When Bi6Po2Te4Se3 (space group C2/m, #12) (start: HSE06) is calculated with G₀W₀@HSE06 with spin-orbit coupling, the margin of the class by G0W0 is 0.48 eV, the inversion energy by G0W0 (negative if inverted) is -0.48 eV and the lasting inversion energy by G0W0 is -0.48 eV. We ran G₀W₀@HSE06 with spin-orbit coupling on CdSn2 (space group R-3m, #166) (start: HSE06) and found that its margin of the class by G0W0 is 0.14 eV, its inversion energy by G0W0 (negative if inverted) is 0.14 eV and its lasting inversion energy by G0W0 is 0.14 eV. We ran G₀W₀@HSE06 with spin-orbit coupling on BaIn2Ge2As2 (space group R-3m, #166) (start: HSE06) and found that its margin of the class by G0W0 is 0.53 eV, its inversion energy by G0W0 (negative if inverted) is -0.53 eV and its lasting inversion energy by G0W0 is -0.53 eV. We ran G₀W₀@HSE06 with spin-orbit coupling on HfPdSi (space group Pnma, #62) (start: HSE06) and found that its margin of the class by G0W0 is 1.29 eV, its inversion energy by G0W0 (negative if inverted) is -1.29 eV and its lasting inversion energy by G0W0 is -1.29 eV.